RPBE//rev-vdW-DF2 predicts that the loss of one H atom from adsorbed CH2CHCH to the Mo(110) surface, leaving CHCHCH* and H* has an activation barrier from the adsorbed reactant of 0.40 eV.

scalar-relativistic r2SCAN predicts that an isolated pair of neutral Na and Re atoms (lowest electronic state found, spin-unrestricted) has a net number of unpaired spins (2 Å apart) of 4, a net number of unpaired spins (2.2 Å apart) of 4 and a net number of unpaired spins (2.4 Å apart) of 4.